Simulation summary

α-cristobalite SiO2(101) surface with 2.4 OSi(CH3)3 and 2.4 OH groups per nm², O atom (in a molecule with no bond to the surface; bonded to P; accepting an H bond from O) of intact adsorbed BuPO3H2, surface coverage 0.61 nm⁻²
functional: HSE06 ΔSCF on r²SCAN+rVV10 geometries
remark: not checked against measurements; one of several forms of this termination
core-level O 1s binding-energy shift (relative to O bonded to P in gaseous BuPO3H2): -0.92 eV

cubic Zn4SeS3 in P-43m, Ti in an interstitial position, alloy with ordered site occupancies
functional: r2SCAN
distance from the Ti atom to its nearest neighbour, S (charge +4): 2.26 Å
distance from the Ti atom to its nearest neighbour, S (charge +3): 2.61 Å
distance from the Ti atom to its nearest neighbour, S (charge +2): 2.63 Å
distance from the Ti atom to its nearest neighbour, Zn (charge +1): 2.63 Å